Calculated properties

We ran r²SCAN+rVV10 on C₄H₁₀Cl₂N₁₀Zn (C2/c) (16 GPa) (remark: doubtful) and found that its harmonic mean of the directional hole effective masses is 2.250 m_0.